Simulation summary

formula & system & method & fraction of the mode's kinetic energy localized on the defect's B atom & mode kinetic energy fraction on N at 1.45 Å from the defect's B & mode kinetic energy fraction on N at 1.46 Å from the defect's B & angle of the mode eigenvector to the crystallographic c axis at the defect's boron atom [degrees] \\
\hline
wurtzite GaN & boron replacing gallium neighboring a nitrogen interstitial, charge +3, Cs symmetry, local vibrational mode: the 2nd highest of 13 & r²SCAN & 0.67 & 0.16 & 0.15 & 34 \\